Calculated properties

Si, substitutional Au impurity next to a substitutional Ga impurity, spin-1/2 center with charge -1, near-Cs symmetry / DD-PBE0 on HSE06 geometries / spin population summed over all Au atoms 0.17 electrons / spin population summed over all Ga atoms 0.01 electrons / spin population summed over all Si atoms 0.82 electrons